DFT results

According to DFT-r2SCAN, InAs [Fm-3m] (on the lattice of InSb) has a density of states within about 0.2 eV of the Fermi level of 0.715 states/eV per atom and a mean Fermi velocity of 7.040 10⁵ m/s.

According to DFT-PBE, fcc platinum has a density of states within about 0.2 eV of the Fermi level of 1.888 states/eV per atom, a mean Fermi velocity of 4.041 10⁵ m/s, a shear modulus (Hill average) of 55.81 GPa, a Young's modulus (Hill average) of 155.8 GPa, an elastic constant C11 of 307.8 GPa and an elastic constant C12 of 220.1 GPa. In experiments on it, the shear modulus is 61.2 GPa (fcc), the Young's modulus is 169 GPa (fcc, 293 K, dynamic), the C11 is 346.7 GPa (cubic, single crystal) and the C12 is 251 GPa (cubic, single crystal, 298 K).

According to DFT-PBE, NbGeSb [No. 129] has a density of states within about 0.2 eV of the Fermi level of 0.256 states/eV per atom.

According to DFT-PBEsol, AgCu2In [No. 216] (pressure: 4 GPa) has a density of states within about 0.2 eV of the Fermi level of 0.261 states/eV per atom and a mean Fermi velocity of 12.96 10⁵ m/s.

At the DFT (LDA) level, platinum dialuminide [No. 139] shows a density of states within about 0.2 eV of the Fermi level of 0.242 states/eV per atom and a mean Fermi velocity of 9.697 10⁵ m/s.

According to DFT (LDA), NiFe [R-3m] has a density of states within about 0.2 eV of the Fermi level of 1.464 states/eV per atom, a mean Fermi velocity of 2.374 10⁵ m/s, a spin polarisation near the Fermi level of -9.39 % and a largest spin moment on one atom of 2.037 μB. As measured, Fe0.5Ni0.5 (alloy, Fm-3m) has an ordered moment of 2.6 μB (for Fe, neutron diffraction and magnetometry).

At the DFT-PBEsol level, FePdNi [No. 44] (-2% uniaxial strain parallel to [010]) shows a density of states within about 0.2 eV of the Fermi level of 0.714 states/eV per atom, a mean Fermi velocity of 3.721 10⁵ m/s, a spin polarisation near the Fermi level of -56.41 %, a largest spin moment on one atom of 2.865 μB, an energy relative to the unstrained cell of 1.291 meV/atom and a uniaxial stress, positive in tension of -1.520 GPa.

At the DFT-PBE level, HfNi2Si2 [No. 139] (biaxially strained by +2% in the (001) plane) shows a density of states within about 0.2 eV of the Fermi level of 0.484 states/eV per atom.